Simulation summary

We ran vdW-DF-cx on CaAuAs [P63/mmc] (+1% biaxial strain in the (10-10) plane) and found that its ΔE vs. the undeformed cell is 1.504 meV per atom and its average in-plane normal stress (+ tensile, − compressive) is 1.052 GPa.
When SbSI [Pnma] (+2% biaxial strain in the (001) plane) is calculated with MACE-MPA-0+D3(BJ) (machine-learned potential), the ΔE vs. the undeformed cell is 3.158 meV per atom and the average in-plane normal stress (+ tensile, − compressive) is 0.828 GPa.